With PBEsol, we obtain for BiK₂CsO₄ (I4̄2m) (5 GPa) an atomic volume of 19.5 Å³ per atom.
Calculations on NaCl-type AlP with LDA yield an atomic volume of 15.7 Å³ per atom.
Calculations on Zn₂Ag₂ZrSr (P3̄m1) with r2SCAN yield a phonon-induced electrical resistivity parallel to the basal plane at 300 K of 26.68 micro-ohm cm, a phonon-limited resistivity along the c axis at 300 K of 133.6 micro-ohm cm, an electron-phonon coupling constant λ of 0.497 and a mean free path le of conduction electrons at 300 K of 4.620 nm.
Calculations on AlZrY (P4/nmm) with r2SCAN yield a density of states N(E) averaged over approximately EF ± 0.2 eV of 0.929 states/eV per atom, a direction-averaged Drude plasma frequency of 2.877 eV, a bare in-plane plasma frequency ωp,ab of 2.972 eV, a c-axis Drude plasma frequency of 2.677 eV, a directionally averaged resistivity–mean free path product of 19.12 10⁻¹⁶ Ω m² and an in-plane ρ0 × λ (⊥ c) of 18.57 10⁻¹⁶ Ω m².
Calculations on ZrMgSe₂ (P6₃/mmc) with PBEsol yield a hole eff. mass (directional harmonic avg.) of 0.349 m_0.
Calculations on Ag₄Rh (I4/m) (uniaxial [001] strain of +2.4%) with LDA+SOC yield a density of states N(E) averaged over approximately EF ± 0.2 eV of 0.515 states/eV per atom.
Calculations on Mg2Sc2N2SO (I4/mmm) with MACE-MPA-0 (machine-learned potential) yield a θD from the mean sound velocity of 793.5 K.
Calculations on Sc₂MgC (R3̄m) with PBEsol yield a density of states N(E) averaged over approximately EF ± 0.2 eV of 0.781 states/eV per atom, an average vF of 2.652 10⁵ m/s, a Voigt–Reuss–Hill shear modulus of 39.63 GPa, a modulus of elasticity (Hill average) of 99.03 GPa, a c11 of 159.4 GPa and a c12 of 47.50 GPa.
Calculations on chernovite (YAsO₄) with revTPSS (remark: doubtful: it includes the strain energy of another functional's geometry) yield a ΔEf of -2.40 eV/atom.
Calculations on Ge₂Bi₂TeSe₅ (Cm) with evGW0@r2SCAN yield a calculated bandgap of 1.04 eV.
In experiments on unstrained TiZnO3 (R-3), the band gap is 3.06 eV. With PBEsol, we obtain for LiNbO3-type TiZnO₃ (uniaxial [0001] strain of -1.5%) a calculated bandgap of 2.89 eV.
With TPSS, we obtain for Al₄GaN₂P₃ (I4̄m2) (remark: doubtful: it includes the strain energy of another functional's geometry) a ΔEf of -0.67 eV/atom.